First-principles data

According to transition-state theory on ωB97M-V//r2SCAN+rVV10 with a CCSD(T) cluster correction, the reaction SiH3Cl(g) → SiH2Cl* + H* (dissociative adsorption; SiH2Cl goes to the Ge atom and H to the Si atom) at the two atoms of one dimer (bare Si and bare Ge) on otherwise hydrogen-covered silicon (001)-(2×1) surface (surface supercell of 2.36 nm²) (remark: r2SCAN+rVV10 missed its lab check on barriers) has a log10(k/s⁻¹) from the adsorbed state at 800 °C of 11.1 and a log10(k/s⁻¹) from the adsorbed state at 1000 °C of 11.3.

At the transition-state theory on HSE06-D3(BJ)//r2SCAN+rVV10 level, the reaction H* + H* → H2(g) (recombinative desorption) at neighbouring atoms of two dimers in one row (Si-H and Si-H) on H-covered Si(001)-2×1, calculated in a cell of four dimers (surface supercell of 1.18 nm²) (remark: r2SCAN+rVV10 missed its lab check on barriers) shows a log10 of k in 1/s for the activated step at a temperature of 400 °C of -3.0, a log10 of k in 1/s for the activated step at a temperature of 600 °C of 1.0, a log10 of k in 1/s for the activated step at a temperature of 800 °C of 3.4 and a log10 of k in 1/s for the activated step at a temperature of 1000 °C of 5.1.

At the transition-state theory on rev-vdW-DF2//r2SCAN+rVV10 level, the reaction O-AlMe(OiPr)* + O3 → O-Al(OiPr)(CH2-OOOH)* (oxidant's insertion; following O-H* + AlMe2(OiPr) → O-AlMe(OiPr)* + CH4; the grafted Al is bonded to one O and one OH of the surface) on α-cristobalite SiO₂(101) surface with a single-silanol density of 4.9 nm⁻² (surface supercell of 1.63 nm²) (remark: not checked against measurements; one determinant describes ozone poorly) shows a log10(k/s⁻¹) from the adsorbed state at 300 °C of 6.2 and a log10(k/s⁻¹) from the adsorbed state at 400 °C of 7.0.